* MgCu2-type Ni2Sc: r²SCAN cohesive energy E_coh 4.93 eV/atom